Computed values

HSE06-D3(BJ)//r²SCAN+rVV10 with a ωB97M-V cluster correction predicts that the etch step (*O)3Si(OH) + HF(g) → (*O)3SiF + H2O(g) (HF replacing OH) on amorphous SiO2 with 1.4 × 10¹⁴ free OH groups/cm² (initial coordination shell of the reacting Si: 4 O at 1.62, 1.63, 1.65 and 1.66 Å, scissile bond 1.62 Å, supercell area 1.45 nm²) (remark: r2SCAN+rVV10 missed its lab check on barriers; one patch of a glass that a learned potential made; one site of one small amorphous model; the surface is metastable, as it has a lower form) has an activation barrier relative to the adsorbed reactants of 1.02 eV, a barrier height relative to the separated reactants of 0.62 eV and a reverse barrier from the adsorbed products of 1.06 eV.

r²SCAN+rVV10 predicts that the reaction Ga(CH3)3(g) → Ga(CH3)2* + CH3* (dissociative adsorption; the two halves go to the two atoms of one dimer) at whichever two nearby dimer atoms give the lowest path (bare Si and bare Si) on bare silicon (001) wafer surface, 2×1 reconstructed (lateral cell area of 2.36 nm²) (remark: this method missed its lab check on barriers; no saddle was found; the barrier from the intact adsorbed state is unknown) has an activation barrier from the start of the path of 0.00 eV.

HSE06-D3(BJ)//r²SCAN+rVV10 gives the reaction AsH2C(CH3)3(g) → AsHC(CH3)3* + H* (dissociative adsorption) at the two atoms of one dimer (bare Ge and bare Ge) on bare silicon (001) wafer surface, 2×1 reconstructed (lateral cell area of 2.36 nm²) (remark: r2SCAN+rVV10 missed its lab check on barriers) an activation barrier relative to the adsorbed state of 0.89 eV, a transition state energy with respect to the isolated reactants of -0.76 eV and a reverse barrier height Eb,rev of 1.34 eV.

optB88-vdW//r²SCAN+rVV10 gives the reaction Ru(EtCp)2 → Ru(EtCp)* + EtCp* (Ru(EtCp)2 = bis(ethylcyclopentadienyl)ruthenium) on bare (110) face of molybdenum (slab cell with a surface area of 1.12 nm²) (remark: r2SCAN+rVV10 missed its lab check on barriers; a higher saddle may lie on the way; crowded by its periodic images; the adsorbed molecule has a nearly broken bond) an activation energy from the adsorbed state of 0.60 eV.

r²SCAN+rVV10 predicts that the ligand transfer F* + SiHCl(CH3)2 → H* + SiFCl(CH3)2, which hands H to a top Hf atom (originally bonded to 5 F and 1 O) on a-HfO2 with 6.7 F/nm² (A = 1.19 nm² per surface cell) (remark: this method missed its lab check on barriers; a higher saddle may lie on the way; one patch of a glass that a learned potential made; the barrier may be largely the molecule's release from another site; the surface is metastable, as it has a lower form) has an activation barrier relative to the adsorbed state of 1.41 eV, a TS energy relative to separated reactants of 0.39 eV, a reverse barrier from the adsorbed products of 0.10 eV and an overall energy barrier, desorption included (largest energy rise from any state to any later state) of 1.75 eV.

HSE06-D3(BJ)//r²SCAN+rVV10 gives the reaction N-Hf(NH2)2(NEtMe)* + NH3 → N-Hf(NH2)3* + HNEtMe (co-reactant's ligand exchange; following N-H* + Hf(NEtMe)4 → N-Hf(NEtMe)3* + HNEtMe and then N-Hf(NEtMe)3* + NH3 → N-Hf(NH2)(NEtMe)2* + HNEtMe and then N-Hf(NH2)(NEtMe)2* + NH3 → N-Hf(NH2)2(NEtMe)* + HNEtMe; the grafted Hf is bonded to one NH and one NH2 of the surface) on beta-Si3N4 (0001) surface, 6.0 NH2/nm² + 6.0 NH/nm² (lateral cell area of 1.50 nm²) (remark: r2SCAN+rVV10 missed its lab check on barriers) an activation barrier relative to the adsorbed state of 0.84 eV, a transition state energy with respect to the isolated reactants of 0.24 eV, a reverse barrier from the adsorbed products of 0.39 eV and an overall activation energy, largest rise from any state to a later one, with desorption included of 0.84 eV.